Compound  System  Method  Remark  Result
SnO2-Al2O3-WO3 glass (21.3 mol% WO3 and 12.4 mol% Al2O3, balance SnO2)  -  r2SCAN+rVV10  a learned potential made the glass; this method failed its lab check; its conductivities tend to be low  κAF at 100 K 0.377 W/m·K; κAF at 150 K 0.506 W/m·K; κAF at 200 K 0.597 W/m·K; κAF at 250 K 0.663 W/m·K; κAF at 400 K 0.773 W/m·K; κAF at 500 K 0.809 W/m·K
amorphous Hf76Ta17Zr7 oxide  -  r2SCAN+rVV10  a learned potential made the glass  isochoric specific heat capacity from harmonic phonons at 100 K 0.118 J g⁻¹ K⁻¹; isochoric specific heat capacity from harmonic phonons at 150 K 0.176 J g⁻¹ K⁻¹; isochoric specific heat capacity from harmonic phonons at 200 K 0.221 J g⁻¹ K⁻¹; isochoric specific heat capacity from harmonic phonons at 250 K 0.255 J g⁻¹ K⁻¹; isochoric specific heat capacity from harmonic phonons at 300 K 0.280 J g⁻¹ K⁻¹; isochoric specific heat capacity from harmonic phonons at 400 K 0.313 J g⁻¹ K⁻¹
W64Si36 glass  -  DFT (r2SCAN)  a learned potential made the glass; this method failed its lab check  total thermal conductivity at 300 K 4.36 W/m·K; κel(300 K) 3.89 W/m·K; κph at 300 K 0.48 W/m·K
Te59Ge29As12 glass  -  r2SCAN+rVV10  a learned potential made the glass; its conductivities tend to be high  Cahill-Pohl minimum thermal conductivity at 300 K 0.26 W/m·K; Cahill minimum lattice thermal conductivity κ_min at high temperature 0.27 W/m·K; longitudinal acoustic velocity 2.34 km s⁻¹; transverse speed of sound 1.28 km s⁻¹
amorphous Ta71Zr18Al6Si5 oxide  -  r2SCAN+rVV10  a learned potential made the glass  average Z*(Al) 3.41 e; average Z*(O) -2.43 e; average Z*(Si) 3.98 e; average Z*(Ta) 6.01 e; average Z*(Zr) 5.28 e
Si0.54Mg0.46O0.8N0.49 glass  -  r2SCAN+rVV10  a learned potential made the glass; this method failed its lab check; its conductivities tend to be low  κAF at 600 K 1.46 W/m·K
ZrO2-Ta2O5 glass (27.4 mol% Ta2O5, balance ZrO2)  -  r2SCAN+rVV10  a learned potential made the glass  average Z*(O) -2.53 e; average Z*(Ta) 5.95 e; average Z*(Zr) 5.33 e
Si0.3636N0.1818O0.4545 glass  substitutional titanium on the silicon site (TiSi), site-averaged  hybrid DFT (HSE06)  this method missed its lab check in oxides; a learned potential made the glass; HSE06 spreads holes too much in silica  ε_vert(0→-1) − E_VBM 5.13 eV; vertical defect level below Ec, charge state 0 to -1 0.33 eV; ε_vert(-1→0) − E_VBM 2.36 eV; vertical defect level below Ec, charge state -1 to 0 3.09 eV; ε_vert(-2→-1) − E_VBM 2.64 eV; vertical defect level below Ec, charge state -2 to -1 2.89 eV
amorphous La2O3  Mn on La's site, mean over sites  hybrid DFT (HSE06)  this method failed its lab check; a learned potential made the glass  (+2/0) transition level above the valence band 1.12 eV; (+2/0) transition level below the conduction band 3.64 eV
Ge39S38Sb23 glass  -  r2SCAN+rVV10  a learned potential made the glass; this method failed its lab check; its conductivities tend to be low  AF thermal conductivity at 300 K 0.200 W/m·K; thermal diffusivity D at T = 300 K 0.135 mm²/s
amorphous Si77Y23 oxide  -  r2SCAN+rVV10  a learned potential made the glass; this method failed its lab check; its conductivities tend to be low  κAF at 100 K 0.387 W/m·K; κAF at 150 K 0.522 W/m·K; κAF at 200 K 0.616 W/m·K; κAF at 250 K 0.683 W/m·K; κAF at 400 K 0.806 W/m·K; κAF at 500 K 0.851 W/m·K
La2O3-ZrO2 glass (45 mol% ZrO2, balance La2O3)  -  r2SCAN+rVV10  a learned potential made the glass; this method failed its lab check; its conductivities tend to be low  κAF at 600 K 0.844 W/m·K